| Crystal | Case | Theory | SiF height at 119.8 fs relative to its initial position [Å] |
|---|---|---|---|
| Si(111), with one H on each top Si atom, then modified (H replaced by F: 0.9 per nm²) | recoil ejection of SiF from the surface, kick along the outward normal to the group SiF as a whole, which has 3 Si-Si bonds to the surface and whose Si lies 1.63 Å below the highest atom, 1.15 nm² cell at 0 K, one trajectory after a recoil of 8.119 eV | r2SCAN molecular dynamics | 3.51 |